First-principles data

reaction Rh(cod)(Cp)* → Rh(Cp)* + cod* on Rh(100), cod: 1,5-cyclooctadiene by r2SCAN+rVV10//rev-vdW-DF2 (remark: the same calculation in rev-vdW-DF2 missed its lab check; a much lower path may exist; DFT didn't follow the whole path) => activation barrier relative to the adsorbed reactant 2.16 eV, transition-state level on the energy profile, with the gas-phase reactant as zero -0.24 eV
RhSi (Pnma), Ga interstitial (Gaᵢ) by r2SCAN meta-GGA (remark: not checked against measurements; it pushes an atom of Si off its site) => Ga defect formation energy (reference: elemental bulk Ga) 2.31 eV
an isolated pair of neutral La and Re atoms, lowest electronic state found, the interaction energy over the bare nuclei's repulsion by scalar-relativistic r2SCAN (remark: not checked against measurements; r2SCAN's free La atom has a configuration that isn't the lowest in CCSD(T); lacks spin-orbit coupling, which matters here) => screening function Φ(R = 1.1 Å) 0.00342, screening function Φ(R = 1.2 Å) 0.00230, screening function Φ(R = 1.3 Å) 0.00151, screening function Φ(R = 1.4 Å) 0.000970, screening function Φ(R = 1.5 Å) 0.000592, screening function Φ(R = 1.6 Å) 0.000331
amorphous InGaO_x (In/Ga = 1/5), Ga atom (bonded to 5 O; 3.98 Å from the defect) at interstitial H (charge -1; as H on metal; nearest metals Ga at 1.5 Å, Ga at 2.7 Å, Ga at 2.9 Å, In at 3.2 Å and Ga at 3.3 Å) by HSE06 on r2SCAN geometries (remark: such values missed their lab check; a learned potential made the glass; usually not the lowest form at this charge; includes a lasting rearrangement of the glass) => ⁷¹Ga quadrupole coupling C_Q (eQV_zz/h) -28.0 MHz
F at the (11-24)[1-100] symmetric tilt grain boundary in hcp Ru, substituting for Ru, 3.1 solute atoms per nm² by PBEsol + Landauer transport (remark: the same calculation in r2SCAN missed its lab check on pure metals' clean boundaries; may not be converged) => ΔRA relative to the clean boundary 0.114 fΩ m², specific resistance 0.856 fΩ m², mean electron reflectance 60.0 %, ballistic Landauer conductance per unit area 0.7009 ×10¹⁵ S/m²
monoclinic ZrO2 (P21/c), C on O's site, threefold O site, charge -2, no free-carrier scattering, 1e20 defects/cm³, axes a < b < c by PBEsol (partly with r2SCAN force constants) + T-matrix and Boltzmann transport (remark: the same calculation in r2SCAN missed its lab check on dopants that give free carriers; the defect's scattering is probably a little low; the host's anharmonic force constants fit less well than usual) => lattice thermal conductivity along the a axis at room temperature 9.14 W m⁻¹ K⁻¹, lattice thermal conductivity along the b axis at room temperature 10.9 W m⁻¹ K⁻¹, phonon thermal conductivity normal to the (001) plane at room temperature 8.11 W m⁻¹ K⁻¹
(101)-oriented α-cristobalite SiO₂ with a single-silanol surface concentration of 4.9 × 10¹⁴ cm⁻², surface O atom (bonded to H and Si, and to Sc of the adsorbate; level with the adsorbate-free surface's top heavy atom) beside the adsorbed product of the step O-Sc(C5H5)2* + O3 → O-Sc(C5H5)(C5H5O3)* (earlier: ScCp3 binds at O-H and loses Cp as CpH), adsorbed at a surface density of 0.61 × 10¹⁴ per cm² by PBEsol ΔSCF on r2SCAN+rVV10 geometries (remark: its lab check passed, but had no case like this; the product may have lower forms) => O 1s core-level binding energy (CLBE, from the surface's pre-adsorption vacuum level, aligned to one measured peak) 539.52 eV, oxygen 1s core-electron binding energy shift (ΔCEBE) from the same level in the substrate 1.58 eV
alpha-Al₂O₃, F dopant on an O site next to a Ca dopant on an Al site (F_O–Ca_Al), charge +2, spin 1, about C1 symmetry, nucleus: O with 3 Al at 1.86 to 1.96 Å, 1 O at 2.13 Å and 1 Ca at 2.14 Å, 2.13 Å from the atom with the most spin, mean of 2 alike by HSE06 hybrid DFT => p-orbital spin population in the atom's PAW sphere 0.373 electrons
vacancy-compensated Al-doped Pca2₁ HfO₂, Al on 12.5% of cation sites and vacancies on 3.12% of O sites, polar-phase (001) in-plane lattice, ε∥ = 0%, this phase in its lowest-energy epitaxial orientation, single quasirandom Hf₂₈Al₄O₆₂ supercell by r2SCAN+rVV10 => effective coordination number of Al 5.0, mean bond length of aluminum atoms 1.887 Å, effective coordination number of Hf 6.3, mean bond length of hafnium atoms 2.113 Å, effective coordination number of O 3.1, mean bond length of oxygen atoms 2.078 Å
Ge-I, Ti interstitial (Tiᵢ), at the measured lattice, charge +2, spin 1, about C3v symmetry, nucleus: Ti with 10 Ge at 2.57 to 2.93 Å, part of the defect and with the most spin by HSE06 hybrid DFT (remark: not checked against measurements) => ⁴⁷Ti quadrupolar coupling constant 17.8 MHz, asymmetry parameter η 0.00
gaseous AcOMe, name: methyl acetate by G0W0@ωB97X-D3(BJ)//ωB97X-D3(BJ) => vertical ionization energy from occupied level 1 (counted from the HOMO, degenerate levels as one) 10.8 eV, vertical ionization energy from occupied level 2 (counted from the HOMO, degenerate levels as one) 11.5 eV, vertical ionization energy from occupied level 3 (counted from the HOMO, degenerate levels as one) 13.2 eV, vertical ionization energy from occupied level 4 (counted from the HOMO, degenerate levels as one) 13.5 eV, vertical ionization energy from occupied level 5 (counted from the HOMO, degenerate levels as one) 14.4 eV, vertical ionization energy from occupied level 6 (counted from the HOMO, degenerate levels as one) 15.0 eV
fluorinated monoclinic HfO₂(1̄11) with a surface F density of 18.3 × 10¹⁴ cm⁻², surface Hf atom (bonded to 4 F and 4 O; 2.2 Å below the adsorbate-free surface's top heavy atom) beside intact adsorbed NH3, adsorbed at a surface density of 0.76 × 10¹⁴ per cm² by HSE06 ΔSCF on r2SCAN+rVV10 geometries (remark: its lab check passed, but had no case like this; the surface is metastable, as it has a lower form; a bond of the surface opens; less sure for a transition metal in a compound) => hafnium 4f7/2 core-electron binding energy shift (ΔCEBE) from the same level in the substrate 1.10 eV
amorphous InGaO_x (In/Ga = 1/2), O atom (bonded to 3 Ga at 1.83 to 2.04 Å), defect-free quenched configuration #8 by r2SCAN meta-GGA (remark: such values missed their lab check; a learned potential made the glass) => electric quadrupole coupling constant C_Q of the O-17 nucleus 4.82 MHz, electric field gradient asymmetry parameter 0.26
the gas-phase oxidative addition CoCl2 + N2H4 → Co(NH2)2Cl2 by ωB97X-D3(BJ) => q_Hirshfeld(Co) in the first reactant 0.44 e, reactive nitrogen–nitrogen bond length in the second reactant 1.42 Å, N-N Mayer bond order (reacting bond, second reactant) 1.08, Hirshfeld partial charge on N at the reaction site of the second reactant -0.23 e
wet-etch step in which NH₃ in water breaks the In-O bond of the In₂O₃ cluster model In(OH)₂(H₂O)-OIn(OH)₂(H₂O), 3 added explicit waters, c(etchant) = 1 mol/L, via initial addition of the new group to the metal by ωB97M-V/C-PCM//B3LYP-D4 (remark: this method missed its lab check; includes the metal's uptake of water; the metal may hold too few waters; forms with a further bridge, which can be much lower, were left out) => relative Gibbs energy of TS1 (In-N formation, 25 °C, separated reactants taken as zero) -46.7 kJ mol⁻¹
clean GaSb(110) surface, reaction H2O(g) → OH* + H* (dissociative adsorption; OH goes to the Ga atom and H to the Sb atom) at two bonded surface atoms (bare Ga and bare Sb), in-plane supercell area 1.58 nm² by r2SCAN+rVV10 => qB(reacting Sb, TS) -0.19 e, qB(reacting Ga, TS) 0.77 e, qB(reacting O, TS) -1.16 e, qB(reacting H, TS) 0.01 e